Simulation summary

* Mo3ReS2Se4Te2 (space group No. 156): PBEsol electronic density of states near the Fermi level (within about 0.4 eV) 0.238 states/eV per atom
* AgAlMg3PtY3 (space group No. 174): PBEsol (remark: doubtful) electronic density of states near the Fermi level (within about 0.2 eV) 0.783 states/eV per atom
* Bi4Sn3 (space group No. 215), 2 GPa: PBEsol electronic density of states near the Fermi level (within about 0.2 eV) 0.179 states/eV per atom
* AuLuPd3 (space group No. 2): PBEsol V/N 16.6 A^3/atom